Task: estimate the DFT (r2SCAN) result for monoclinic BaP2O5F2 (space group C2) (remark: without LO-TO splitting).
Answer: highest optical phonon frequency at Γ 1267 1/cm

Q: What does DFT (r2SCAN) give for monoclinic In2Ge2O7?
A: The me* is 0.27 m₀.

Task: estimate the r2SCAN+rVV10 result for RbB2F7 (space group Cm).
Answer: formation enthalpy -3.2 eV atom⁻¹

Task: estimate the DFT (r2SCAN) result for trigonal NaSrSbF6 (space group P3).
Answer: density ρ 4.60 g/cc, decomposition energy (negative if stable) 26 meV per atom and cohesion energy 4.37 eV atom⁻¹

Task: estimate the PBE0 result for LiTaOF4 (space group Imm2).
Answer: net magnetic moment μ 0.0 μB per atom

In experiments on RbIO4 (I41/a), the density is 3.918 g/cm³ (tetragonal, given as specific gravity).
Task: estimate the DFT (r2SCAN) result for scheelite-type RbIO4.
Answer: density ρ 4.01 g/cc, decomposition energy (negative if stable) 83 meV per atom and cohesion energy 2.99 eV atom⁻¹

Task: estimate the DFT (PBEsol) result for tetragonal SrIn5Sn2 (space group I4/mmm).
Answer: density ρ 6.99 g/cc and N(EF) 0.52 per eV per atom

Task: estimate the r2SCAN+rVV10, averaged at 300 K result for orthorhombic Ba2Si (space group Pnma).
Answer: average hole effective mass 0.43 m₀

Task: estimate the Boltzmann equation in PET-OMAD (on a structure that the potential relaxed and DFT didn't) result for monoclinic Na4P2S6 (space group C2/m) (temperature: 300).
Answer: phonon mean free path at 50% cumulative lattice thermal conductivity at room temperature (BTE, machine-learning potential) 5.6 nm

Task: estimate the DFT (r2SCAN) result for TaReC2 (space group P-6m2).
Answer: cell volume per atom 11 Å³/atom

Q: What does r2SCAN+rVV10 give for cubic Sr4PtSe3 (space group Pm-3m)?
A: The cell volume per atom is 30 Å³/atom.

Q: What does r2SCAN+rVV10 give for CaPbPoTe (space group P4/mmm)?
A: The net magnetic moment μ is 0.0 μB per atom.

Task: estimate the DFT (r2SCAN) result for Cd5Se4I2 (space group P-4m2).
Answer: clamped-ion permittivity ε∞ computed with the r2SCAN functional 5.59

Q: What does r2SCAN with independent particles and HSE06's gap, at long wavelengths give for InF (space group Pbcm)?
A: The long-wavelength birefringence in the independent-particle approximation is 0.332 and the zero-frequency IPA refractive index n(0) is 2.60.

Q: What does phonons alone in r2SCAN, at 300 K give for cubic Zr4BN3 (space group Pm-3m)?
A: The r2SCAN electron mean free path at room temperature is 6.5 nm.

Task: estimate the r2SCAN+rVV10 result for Cs2PbSnBr6 (space group Fm-3m).
Answer: density ρ 4.49 g/cc, decomposition energy (negative if stable) 22 meV per atom and cohesion energy 3.10 eV atom⁻¹